Calculated properties

crystal; symmetry; case; theory; remark; result
one Co atom inserted into an a-C:H network containing 36% hydrogen; -; charge 0, mean over cells' lowest sites; r2SCAN; "not checked against measurements; the glass is a bond-switching model; charge or spin leaves the guest in some cells; the glass settled further in some cells"; "solution energy with bulk cobalt as the reference state 1.51 eV; E_sol vs. isolated Co atom -3.11 eV"
vanadium aluminum carbide (V2AlC); P63/mmc; Ta in an interstitial position; r2SCAN; "not checked against measurements; it pushes an atom of V off its site"; E_sol(Ta) vs. bulk Ta 4.15 eV
Ta2AlC; P63/mmc; Sb on Al's site; PBEsol on r2SCAN geometries; not checked against measurements; solution energy of Sb relative to bulk Sb and bulk Al 0.73 eV
niobium disilicide (NbSi2); P6222; Sb dopant on a Si site; r2SCAN; not checked against measurements; solution energy of Sb relative to bulk Sb and bulk Si 1.51 eV
HfN; Fm-3m; In on N's site, rich limits set by the pure elements or spontaneous vacancies, ignoring other compounds; RPBE on r2SCAN geometries; not checked against measurements; "solution energy of In under Hf-rich conditions, relative to bulk In 7.70 eV; solution energy of In under N-rich conditions, relative to bulk In 8.47 eV"
PtAl2; Fm-3m; Mo on Al's site, rich limits set by the pure elements or spontaneous vacancies, ignoring other compounds; PBEsol on r2SCAN geometries; not checked against measurements; "solution energy of Mo under Pt-rich conditions, relative to bulk Mo 1.09 eV; solution energy of Mo under Al-rich conditions, relative to bulk Mo 2.39 eV"
nickel disilicide (NiSi2); Fm-3m; Zn dopant on a Ni site; RPBE on r2SCAN geometries; not checked against measurements; solution energy of Zn relative to bulk Zn and bulk Ni 2.92 eV
cobalt disilicide (CoSi2); Fm-3m; K dopant on a Si site, rich limits set by the pure elements or spontaneous vacancies, ignoring other compounds; PBEsol on r2SCAN geometries; not checked against measurements; "solution energy of K under Co-rich conditions, relative to bulk K 5.17 eV; solution energy of K under Si-rich conditions, relative to bulk K 6.04 eV"
molybdenum phosphide (MoP); P-6m2; W in an interstitial position; PBEsol on r2SCAN geometries; "not checked against measurements; it pushes an atom of Mo off its site"; E_sol(W) vs. bulk W 8.13 eV
Ti2CN; I41/amd; Be on Ti's site, an ordered alloy; optB86b-vdW on r2SCAN geometries; not checked against measurements; solution energy of Be relative to bulk Be and bulk Ti 3.66 eV
WC; P-6m2; Sb on C's site; PBEsol on r2SCAN geometries; not checked against measurements; dissolution energy of Sb with bulk Sb and diamond as reference states 8.65 eV
titanium nitride (TiN); Fm-3m; Os dopant on a Ti site; r2SCAN; not checked against measurements; solution energy of Os relative to bulk Os and bulk Ti 5.96 eV